## Pr2Cu2Sn3 [Cmcm]
r2SCAN+rVV10 results
compression modulus: 80 GPa

## hexagonal antiperovskite Ba3SbN [P63/mmc]
r2SCAN+rVV10 results
compression modulus: 31 GPa

## Cu2ZnSiTe4 [I-4]
DFT-r2SCAN results
compression modulus: 56 GPa

## BaPdSi3 [I4mm, tetragonal]
DFT-r2SCAN results
compression modulus: 81 GPa

## CaTiGeO5 [C2/c, monoclinic]
DFT-r2SCAN results
compression modulus: 123 GPa

## CsMg4P3 [P4/mmm]
r2SCAN+rVV10 results
compression modulus: 35 GPa

## K2MgSnTe4 [I-42m]
r2SCAN+rVV10 results
compression modulus: 21 GPa

## CuGeAsS [Pca2_1, orthorhombic]
DFT-r2SCAN results
compression modulus: 75 GPa